Calculated properties

TaNbO5 (space group P2/m), W substituting for Nb, 1 in 4 / WC (remark: doubtful: it includes the strain energy of another functional's geometry) / substitution energy: 2.25 eV